DFT results

Compound & Space group & Functional & Remark & ΔHf [eV/atom] \\
\hline
La2Y2N3F3 & Pm & SevenNet-l3i5+D3(BJ) (machine-learned potential) & - & -2.62 \\
LiNbS3 & R3c & r2SCAN & doubtful: it includes the strain energy of another functional's geometry & -1.13 \\
strontium aluminum niobate (Sr2AlNbO6) & P4/mmm & PBEsol & - & -3.06 \\
MnFeAlAs & P2_1 & PBEsol & - & -0.24 \\
Si2CGe & Cm & r2SCAN & - & 0.17 \\
Cu2CoSn & Fm-3m & SevenNet-l3i5 (machine-learned potential) & not the ground state & 0.19 \\
AlB2As3 & P-6m2 & MACE-MPA-0 (machine-learned potential) & doubtful: it includes the strain energy of another functional's geometry & 0.27 \\
L21 CrFe2Al & - & PBE & doubtful: the cell isn't fully relaxed & -0.15 \\